DFT results

amorphous InGaZnO4, Zn atom (bonded to 3 O; 3.86 Å from the defect) at an O vacancy holding one H (charge -1; as H on metal; the missing O was bonded to 3 In and 1 Zn; nearest metals Zn at 1.6 Å, In at 1.9 Å, In at 2.4 Å, In at 2.4 Å and Ga at 3.5 Å)
functional: r2SCAN
remark: not checked against measurements; a learned potential made the glass; metals trap two of the electrons, and in HSE06 such forms are almost never as stable as charge +1; without the cell's charged background, about 0.2 eV higher per unit of positive charge; with the core hole its sign may differ
initial-state ΔBE(Zn 1s) vs. the Zn mean in the defect-free film: 0.19 eV
Zn 1s BE shift (initial state only, same atom, defective minus pristine): -0.02 eV